r2SCAN+U gives Na2NiV2O4F6·2H2O (P2_1/c, monoclinic) an onset of opposite-spin states below the top of the valence band of 0.13 eV and a spin splitting between the conduction band edges of 0.05 eV.